First-principles data

Within r2SCAN+rVV10, a (0001) slab of Sc5Pb3 [P63/mcm] is found to have a surface energy per unit area of 1.23 J m⁻².

Within r2SCAN+rVV10, a (10-1) slab of TiS3 [P21/m] is found to have a surface energy per unit area of 0.38 J m⁻².

Within r2SCAN, a (001) slab of CaAu2P4 [Fddd] is found to have a surface energy per unit area of 0.44 J m⁻².

A (100) slab of Ba8As5Cl [I-4] was studied in r2SCAN+rVV10 (remark: perhaps lowered by a distortion), where its surface energy per unit area equals 0.78 J m⁻².